formula; case; method; remark; Hf 4f7/2 binding energy (referenced to the vacuum level of the adsorbate-free surface, calibrated to one measured line) [eV]
fluorinated (1̄11) surface of monoclinic HfO₂ with 18.3 F atoms per nm²; "surface Hf atom (bonded to 4 O and 4 F; 2.4 Å below the adsorbate-free surface's top heavy atom) beside reacted AlHMe2 (split into CH3Al (on F) and CH4 (with no bond to the surface)), areal coverage of 0.76 per square nanometer"; r²SCAN ΔSCF on r²SCAN+rVV10 geometries; "its lab check passed, but had no case like this; the surface is metastable, as it has a lower form; its calibration, in a metal, may not carry over; other products may be lower; less sure, as electrons probably drifted into a level that the hole pulls down; less sure for a transition metal in a compound"; 22.94